ZnBeSe2 in Pmc21, no. 26 by r2SCAN shifted to the HSE06 gap -> RI (long-wavelength limit) 2.41, clamped-ion dielectric permittivity ε(∞) 5.79, index of refraction at 589 nm 2.51, birefringence in the long-wavelength limit 0.037, birefringence at 589 nm 0.042, Abbe number Vd 19
LaAuS2 in Pc, no. 7 by r²SCAN -> r²SCAN bandgap excluding SOC 1.99 eV